Calculated properties

formula & space group & method & remark & highest zone-center phonon frequency [cm-1] \\
\hline
Co2PtNi3 & Amm2 & DFT-r2SCAN & without LO-TO splitting & 274 \\
Fr$_{2}$N$_{2}$Br & C2/m, No. 12 & DFT-PBEsol & without LO-TO splitting & 1955 \\